Computed values

formula  space group  method  mean bond length between the C site and its 4 nearest neighbours [Å]
C3Si7  No. 8  r²SCAN  1.957
CO2  C2/m  HSE  1.379
M-carbon (C)  -  r²SCAN  1.547